Simulation summary

crystal, symmetry, system, functional, ΔHf [eV atom⁻¹], experiment
Sr2PbTiO6, #14, -, DFT (r2SCAN), -2.66, -
TaOsC, P3, -, DFT (r2SCAN), -0.41, -
WMn3Al4Si4, #5, -, DFT (r2SCAN), -0.23, -
Fe3VS4, #186, -, r²SCAN+rVV10, -0.73, -
Al7Si8, #10, NSP calculation, DFT (r2SCAN), 0.10, -
NbCuAu3As3, #143, -, r²SCAN+rVV10, 0.00, -
LiBaNbTe4, #82, -, r²SCAN+rVV10, -0.94, -
rock-salt ScAs, -, -, MS2, -1.46, "formation enthalpy = -272.7 kJ/mol (NaCl type, 298 K)"
VCr3Ni3, #38, -, DFT (r2SCAN), -0.01, -
CdC2Br2, #164, -, r²SCAN+D4, -0.61, -
Ba2SnMo2N4, P-1, -, DFT (r2SCAN), -0.71, -
Ba2GeO3, #147, -, DFT (r2SCAN), -2.47, -
YScMnNiIr, #57, -, DFT (r2SCAN), -0.54, -
Cu6ZnSn, #25, -, DFT (r2SCAN), 0.00, -
LaRhSiO5, #15, NSP calculation, DFT (r2SCAN), -2.59, -
Co2O(PO4), #15, -, DFT (r2SCAN), -1.77, -
RePdP2, #62, -, r²SCAN+rVV10, -0.42, -
CdBe2O3, #136, -, DFT (r2SCAN), -2.30, -
Fe8O9(OH)6, C2, -, r²SCAN+U+rVV10, -1.48, -
ScWP2, #1, NSP calculation, r²SCAN+rVV10, -0.99, -
Fe3Ni3Sb4, #12, -, r²SCAN+rVV10, -0.15, -
Ag2CdGeO4, #125, -, DFT (r2SCAN), -0.95, -
NiCu6Sn, #51, -, DFT (r2SCAN), 0.01, -
Hf3P2S3, #12, -, r²SCAN+rVV10, -1.40, -